According to GW (G0W0 from HSE06), Sn3SeS5 (P3m1) (-0.75% biaxial strain in the (0001) plane) has a theoretical E_g of 1.89 eV. According to DD-RSH-CAM+SOC, Cs2SnCl4Br2 (C2/m, no. 12) has a theoretical E_g of 5.05 eV.